When AuTa (space group P4/mmm, #123) is calculated with DFT (PBEsol), the stiffness matrix element C13 is 181.7 GPa, the stiffness matrix element C33 is 315.4 GPa, the stiffness matrix element C44 is 131.6 GPa, the ν_VRH is 0.331, the vL (polycrystal) is 4.221 km s⁻¹ and the transverse elastic wave velocity in the polycrystal is 2.123 km s⁻¹.

When Ga6Ni2Co3Rh (space group I4/mmm, #139) (-3% biaxial strain in the (110) plane) is calculated with DFT (PBEsol) (remark: doubtful: the cells may be in different spin or electronic states, so their differences needn't come from the stated change), the average DOS within approximately ±0.4 eV of the Fermi level is 0.568 states/eV per atom.

When C6H6S6 (space group P21/c, #14) is calculated with r2SCAN+SOC, the conduction-band effective mass is 1.49 mₑ.

We ran HSE06 hybrid DFT on AuRb4I2Cl (space group P2/m, #10) and found that its lattice parameter a is 8.794 angstrom, its cell length b is 5.059 angstrom, its lattice constant c is 8.795 angstrom, its mass density is 3.724 g/cm^3 and its average nearest-neighbor distance is 3.520 angstrom.

When HgLi2SiSe4 (space group Ama2, #40) is calculated with DFT (PBEsol), the arithmetic mean of the Voigt and Reuss shear moduli is 13.54 GPa, the Young's modulus E in the Hill approximation is 36.01 GPa, the frequency of the highest optical mode at Γ in the computed cell is 461.2 cm^-1, the energy per atom referenced to the I-42m atomic arrangement is 2.699 meV atom⁻¹, the ν_VRH is 0.330 and the vL (polycrystal) is 3.317 km s⁻¹.

When ordered YP0.8Sb0.2 (space group R-3m, #166) (-4.5% biaxial strain in the (10-10) plane) is calculated with r2SCAN meta-GGA, the V/N is 22.7 Å^3/atom.

When Pb2AgCu3Te6 (space group P1, #1) is calculated with r2SCAN meta-GGA, the average DOS within approximately ±0.4 eV of the Fermi level is 0.497 states/eV per atom.

When MgMn2Hg2Te5 (space group Imm2) (on the lattice of MgCd2Hg2Te5) is calculated with DFT (PBEsol), the highest spin magnetic moment among all atomic sites is 4.265 μB.

When ReSTe (space group F-43m, #216) (+3% uniaxial strain along [110]) is calculated with SCAN0, the calculated bandgap is 1.02 eV.

When MgGeP2 (space group I-42d, #122) (at 6 GPa) is calculated with OFR2, the calculated bandgap is 1.25 eV. As measured, MgGeP2 (sphalerite, F-43m) at ambient pressure has a band gap of 2.0 eV.

When ordered Rb1.5KLi0.5P (space group R-3m, #166) is calculated with DFT (PBEsol), the calculated bandgap is 0.78 eV.

When Zn8NbMn3 (space group P3m1, #156) is calculated with r2SCAN meta-GGA, the V/N is 14.6 Å^3/atom.